The gallium-nitrogen pair (Ga$_{As}$–N$_{As}$) in zincblende gallium(III) arsenide (F-43m) (charge 0, spin 1, about Cs symmetry, nucleus: As with 4 Ga at 2.45 to 2.52 Å, 3.91 Å from the atom with the most spin, mean of 2 alike) was studied in DD-PBE0 on HSE06 geometries (remark: the ground state is unsure), where its ⁷⁵As NQCC equals 27.6 MHz and its N↑ − N↓ in the atom's Voronoi cell equals 0.058 electrons.